First-principles data

Rb3NdAc2O6 (C2/m); DFT (r2SCAN); closest Nd–O contact distance 2.44 Å; closest Ac–O contact distance 2.54 Å; closest Rb–O contact distance 2.96 Å
tetragonal Ca₂CuGa₇ intermetallic (P4mm); DFT (r2SCAN); closest Cu–Ga contact distance 2.40 Å; Ga–Ga nearest-neighbor distance 2.47 Å; closest Ca–Ga contact distance 3.16 Å
C12H18N4Se2 (C2/c); r2SCAN+rVV10; closest C–H contact distance 1.08 Å; closest C–N contact distance 1.36 Å; closest C–Se contact distance 1.84 Å
CdHCl (P21/c); DFT (r2SCAN); H–H nearest-neighbor distance 0.74 Å; closest Cd–Cl contact distance 2.65 Å